First-principles data

crystal & space group & case & method & result \\
\hline
tetragonal BaAg2GaSe4 & I-42m, #121 & - & r²SCAN+SOC & density of states within about 0.2 eV of the Fermi level 0.380 states/eV per atom \\
hexagonal Y3Ni2Ag3 & P-62m, #189 & - & AM05 & density of states within about 0.2 eV of the Fermi level 0.718 states/eV per atom \\
hexagonal LaZnGe & P6_3/mmc, #194 & - & rev-vdW-DF2 & density of states within about 0.2 eV of the Fermi level 0.700 states/eV per atom; shear modulus (Hill average) 52.76 GPa; Young's modulus (Hill average) 127.2 GPa; elastic constant C11 155.3 GPa; elastic constant C12 39.56 GPa; elastic constant C13 40.65 GPa \\
tetragonal V5W2Cr & I4/mmm, #139 & at 3 GPa & r²SCAN & density of states within about 0.2 eV of the Fermi level 1.078 states/eV per atom \\